Computed values

DFT-r2SCAN gives V6Mo5As (Immm) a V 3d contribution to N(E<sub>F</sub>) in states per eV per V atom of 0.66, a Mo 4d contribution to N(E<sub>F</sub>) in states per eV per Mo atom of 0.33, an As 4s contribution to N(E<sub>F</sub>) in states per eV per As atom of 0.028 and an As 4p contribution to N(E<sub>F</sub>) in states per eV per As atom of 0.21.
DFT-r2SCAN predicts that Pd3Au2Sb2 (C2/m) has a Pd 4d contribution to N(E<sub>F</sub>) in states per eV per Pd atom of 0.17, an Au 5d contribution to N(E<sub>F</sub>) in states per eV per Au atom of 0.056, a Sb 5s contribution to N(E<sub>F</sub>) in states per eV per Sb atom of 0.056 and a Sb 5p contribution to N(E<sub>F</sub>) in states per eV per Sb atom of 0.27.
DFT-r2SCAN gives HfCrIn<sub>5</sub> (P4/mmm, no. 123) a Hf 5d contribution to N(E<sub>F</sub>) in states per eV per Hf atom of 0.62, a Cr 3d contribution to N(E<sub>F</sub>) in states per eV per Cr atom of 0.45, an In 5s contribution to N(E<sub>F</sub>) in states per eV per In atom of 0.059 and an In 5p contribution to N(E<sub>F</sub>) in states per eV per In atom of 0.20.
DFT-r2SCAN gives Ir<sub>4</sub>AgB<sub>3</sub> (Pmmm, no. 47) an Ir 5d contribution to N(E<sub>F</sub>) in states per eV per Ir atom of 0.48, an Ag 4d contribution to N(E<sub>F</sub>) in states per eV per Ag atom of 0.093 and a B 2p contribution to N(E<sub>F</sub>) in states per eV per B atom of 0.10.
DFT-r2SCAN predicts that TaNi<sub>5</sub>Zn<sub>4</sub> (P4/mmm, no. 123) has a Ta 5d contribution to N(E<sub>F</sub>) in states per eV per Ta atom of 0.85, a Ni 3d contribution to N(E<sub>F</sub>) in states per eV per Ni atom of 0.44 and a Zn 3d contribution to N(E<sub>F</sub>) in states per eV per Zn atom of 0.009.
DFT-r2SCAN gives Sc<sub>2</sub>Pd<sub>8</sub>P (Immm, no. 71) a Sc 3d contribution to N(E<sub>F</sub>) in states per eV per Sc atom of 0.44, a Pd 4d contribution to N(E<sub>F</sub>) in states per eV per Pd atom of 0.17 and a P 3p contribution to N(E<sub>F</sub>) in states per eV per P atom of 0.52.
DFT-r2SCAN gives CrPd<sub>12</sub>Sb<sub>3</sub> (P4/mmm, no. 123) a Cr 3d contribution to N(E<sub>F</sub>) in states per eV per Cr atom of 0.95, a Pd 4d contribution to N(E<sub>F</sub>) in states per eV per Pd atom of 0.20, a Sb 5s contribution to N(E<sub>F</sub>) in states per eV per Sb atom of 0.020 and a Sb 5p contribution to N(E<sub>F</sub>) in states per eV per Sb atom of 0.27.
DFT-r2SCAN gives YMgSe<sub>2</sub> (R3m, no. 160) an Y 4d contribution to N(E<sub>F</sub>) in states per eV per Y atom of 0.25 and a Se 4p contribution to N(E<sub>F</sub>) in states per eV per Se atom of 0.016.
DFT-r2SCAN predicts that Y4CoGa (C2/c) has an Y 4d contribution to N(E<sub>F</sub>) in states per eV per Y atom of 0.66, a Co 3d contribution to N(E<sub>F</sub>) in states per eV per Co atom of 0.33, a Ga 4s contribution to N(E<sub>F</sub>) in states per eV per Ga atom of 0.021 and a Ga 4p contribution to N(E<sub>F</sub>) in states per eV per Ga atom of 0.36.
DFT-r2SCAN gives YPdCuSi<sub>2</sub> (I-4m2, no. 119) an Y 4d contribution to N(E<sub>F</sub>) in states per eV per Y atom of 0.46, a Pd 4d contribution to N(E<sub>F</sub>) in states per eV per Pd atom of 0.20, a Cu 3d contribution to N(E<sub>F</sub>) in states per eV per Cu atom of 0.12 and a Si 3p contribution to N(E<sub>F</sub>) in states per eV per Si atom of 0.28.
DFT-r2SCAN gives Pt4B (P4/nmm) a Pt 5d contribution to N(E<sub>F</sub>) in states per eV per Pt atom of 0.55 and a B 2p contribution to N(E<sub>F</sub>) in states per eV per B atom of 0.12.
DFT-r2SCAN gives Mo6Fe6C (Fd-3m) a Mo 4d contribution to N(E<sub>F</sub>) in states per eV per Mo atom of 0.87, a Fe 3d contribution to N(E<sub>F</sub>) in states per eV per Fe atom of 0.55 and a C 2p contribution to N(E<sub>F</sub>) in states per eV per C atom of 0.055.
DFT-r2SCAN predicts that Cu<sub>6</sub>Zn<sub>5</sub>In (Cmmm, no. 65) has a Cu 3d contribution to N(E<sub>F</sub>) in states per eV per Cu atom of 0.065, a Zn 3d contribution to N(E<sub>F</sub>) in states per eV per Zn atom of 0.007, an In 5s contribution to N(E<sub>F</sub>) in states per eV per In atom of 0.059 and an In 5p contribution to N(E<sub>F</sub>) in states per eV per In atom of 0.39.
DFT-r2SCAN gives Ta<sub>6</sub>NiRu<sub>5</sub> (Immm, no. 71) a Ta 5d contribution to N(E<sub>F</sub>) in states per eV per Ta atom of 0.85, a Ni 3d contribution to N(E<sub>F</sub>) in states per eV per Ni atom of 0.66 and a Ru 4d contribution to N(E<sub>F</sub>) in states per eV per Ru atom of 0.57.
DFT-r2SCAN predicts that YPd4Zn3 (R-3m) has an Y 4d contribution to N(E<sub>F</sub>) in states per eV per Y atom of 0.64, a Pd 4d contribution to N(E<sub>F</sub>) in states per eV per Pd atom of 0.20 and a Zn 3d contribution to N(E<sub>F</sub>) in states per eV per Zn atom of 0.008.
DFT-r2SCAN gives La<sub>3</sub>Ru (Pnma, no. 62) a La 5d contribution to N(E<sub>F</sub>) in states per eV per La atom of 0.95, a La 4f contribution to N(E<sub>F</sub>) in states per eV per La atom of 0.089 and a Ru 4d contribution to N(E<sub>F</sub>) in states per eV per Ru atom of 0.42.
DFT-r2SCAN gives Nb<sub>5</sub>VIr<sub>2</sub> (P-4m2, no. 115) a Nb 4d contribution to N(E<sub>F</sub>) in states per eV per Nb atom of 0.50, a V 3d contribution to N(E<sub>F</sub>) in states per eV per V atom of 0.95 and an Ir 5d contribution to N(E<sub>F</sub>) in states per eV per Ir atom of 0.30.
DFT-r2SCAN gives Ba<sub>5</sub>SrAu<sub>5</sub> (C2/m, no. 12) a Ba 5d contribution to N(E<sub>F</sub>) in states per eV per Ba atom of 0.75, a Sr 4d contribution to N(E<sub>F</sub>) in states per eV per Sr atom of 0.43 and an Au 5d contribution to N(E<sub>F</sub>) in states per eV per Au atom of 0.021.
DFT-r2SCAN gives Sc<sub>6</sub>C<sub>2</sub>SeS<sub>3</sub> (C2/m, no. 12) a Sc 3d contribution to N(E<sub>F</sub>) in states per eV per Sc atom of 0.57, a C 2p contribution to N(E<sub>F</sub>) in states per eV per C atom of 0.049, a Se 4p contribution to N(E<sub>F</sub>) in states per eV per Se atom of 0.067 and a S 3p contribution to N(E<sub>F</sub>) in states per eV per S atom of 0.045.
DFT-r2SCAN predicts that Ba<sub>2</sub>LaTeO<sub>6</sub> (I4/m, no. 87) has a Ba 5d contribution to N(E<sub>F</sub>) in states per eV per Ba atom of 0.017, a La 5d contribution to N(E<sub>F</sub>) in states per eV per La atom of 0.16, a La 4f contribution to N(E<sub>F</sub>) in states per eV per La atom of 0.11, a Te 5s contribution to N(E<sub>F</sub>) in states per eV per Te atom of 0.72, a Te 5p contribution to N(E<sub>F</sub>) in states per eV per Te atom of 0.008 and an O 2p contribution to N(E<sub>F</sub>) in states per eV per O atom of 0.23.
DFT-r2SCAN predicts that Hf<sub>2</sub>ZrNiPd<sub>3</sub>As<sub>4</sub> (Pm, no. 6) has a Hf 5d contribution to N(E<sub>F</sub>) in states per eV per Hf atom of 0.13, a Zr 4d contribution to N(E<sub>F</sub>) in states per eV per Zr atom of 0.16, a Ni 3d contribution to N(E<sub>F</sub>) in states per eV per Ni atom of 0.11, a Pd 4d contribution to N(E<sub>F</sub>) in states per eV per Pd atom of 0.058, an As 4s contribution to N(E<sub>F</sub>) in states per eV per As atom of 0.003 and an As 4p contribution to N(E<sub>F</sub>) in states per eV per As atom of 0.058.
r2SCAN+rVV10 gives SrCaAg<sub>2</sub>Bi<sub>2</sub> (P-3m1, no. 164) a Sr 4d contribution to N(E<sub>F</sub>) in states per eV per Sr atom of 0.023, a Ca 3d contribution to N(E<sub>F</sub>) in states per eV per Ca atom of 0.039, an Ag 4d contribution to N(E<sub>F</sub>) in states per eV per Ag atom of 0.004, a Bi 6s contribution to N(E<sub>F</sub>) in states per eV per Bi atom of 0.003 and a Bi 6p contribution to N(E<sub>F</sub>) in states per eV per Bi atom of 0.014.
DFT-r2SCAN predicts that UIr<sub>2</sub>Zn<sub>20</sub> (Fd-3m, no. 227) has a U 6d contribution to N(E<sub>F</sub>) in states per eV per U atom of 0.47, a U 5f contribution to N(E<sub>F</sub>) in states per eV per U atom of 1.81, an Ir 5d contribution to N(E<sub>F</sub>) in states per eV per Ir atom of 0.20 and a Zn 3d contribution to N(E<sub>F</sub>) in states per eV per Zn atom of 0.005.
DFT-r2SCAN gives CaPtRhO6 (P-31c) a Ca 3d contribution to N(E<sub>F</sub>) in states per eV per Ca atom of 0.030, a Pt 5d contribution to N(E<sub>F</sub>) in states per eV per Pt atom of 0.17, a Rh 4d contribution to N(E<sub>F</sub>) in states per eV per Rh atom of 0.26 and an O 2p contribution to N(E<sub>F</sub>) in states per eV per O atom of 0.10.
DFT-r2SCAN gives YIr<sub>3</sub>Al<sub>2</sub> (P6/mmm, no. 191) an Y 4d contribution to N(E<sub>F</sub>) in states per eV per Y atom of 0.54, an Ir 5d contribution to N(E<sub>F</sub>) in states per eV per Ir atom of 0.57 and an Al 3p contribution to N(E<sub>F</sub>) in states per eV per Al atom of 0.22.
DFT-r2SCAN gives GdTc<sub>2</sub>P<sub>2</sub> (I4/mmm, no. 139) a Gd 5d contribution to N(E<sub>F</sub>) in states per eV per Gd atom of 0.44, a Gd 4f contribution to N(E<sub>F</sub>) in states per eV per Gd atom of 0.050, a Tc 4d contribution to N(E<sub>F</sub>) in states per eV per Tc atom of 0.91 and a P 3p contribution to N(E<sub>F</sub>) in states per eV per P atom of 0.092.
DFT-r2SCAN gives TaRu (Cmmm, no. 65) a Ta 5d contribution to N(E<sub>F</sub>) in states per eV per Ta atom of 0.85 and a Ru 4d contribution to N(E<sub>F</sub>) in states per eV per Ru atom of 0.60.
DFT-r2SCAN gives Ba2LuCu3O7 (Pmmm) a Ba 5d contribution to N(E<sub>F</sub>) in states per eV per Ba atom of 0.015, a Lu 5d contribution to N(E<sub>F</sub>) in states per eV per Lu atom of 0.010, a Lu 4f contribution to N(E<sub>F</sub>) in states per eV per Lu atom of 0.008, a Cu 3d contribution to N(E<sub>F</sub>) in states per eV per Cu atom of 0.32 and an O 2p contribution to N(E<sub>F</sub>) in states per eV per O atom of 0.18.
DFT-r2SCAN gives BaIrAgGa<sub>2</sub> (P4/mmm, no. 123) a Ba 5d contribution to N(E<sub>F</sub>) in states per eV per Ba atom of 0.59, an Ir 5d contribution to N(E<sub>F</sub>) in states per eV per Ir atom of 0.28, an Ag 4d contribution to N(E<sub>F</sub>) in states per eV per Ag atom of 0.016, a Ga 4s contribution to N(E<sub>F</sub>) in states per eV per Ga atom of 0.015 and a Ga 4p contribution to N(E<sub>F</sub>) in states per eV per Ga atom of 0.20.
DFT-r2SCAN gives La<sub>2</sub>Pd<sub>2</sub>Ag (P4/mbm, no. 127) a La 5d contribution to N(E<sub>F</sub>) in states per eV per La atom of 1.18, a La 4f contribution to N(E<sub>F</sub>) in states per eV per La atom of 0.099, a Pd 4d contribution to N(E<sub>F</sub>) in states per eV per Pd atom of 0.11 and an Ag 4d contribution to N(E<sub>F</sub>) in states per eV per Ag atom of 0.039.
r2SCAN+rVV10 predicts that palladium diselenide (PdSe<sub>2</sub>) (Cmce, no. 64) has a Pd 4d contribution to N(E<sub>F</sub>) in states per eV per Pd atom of 0.23 and a Se 4p contribution to N(E<sub>F</sub>) in states per eV per Se atom of 0.31.
DFT-r2SCAN predicts that BaCaAuSi3 (Fmmm) has a Ba 5d contribution to N(E<sub>F</sub>) in states per eV per Ba atom of 0.33, a Ca 3d contribution to N(E<sub>F</sub>) in states per eV per Ca atom of 0.16, an Au 5d contribution to N(E<sub>F</sub>) in states per eV per Au atom of 0.022 and a Si 3p contribution to N(E<sub>F</sub>) in states per eV per Si atom of 0.14.